DFT results

compound	system	functional	E_vac − EF [eV]
PdTaNbS6	freestanding sheet	GGA-PBEsol	5.63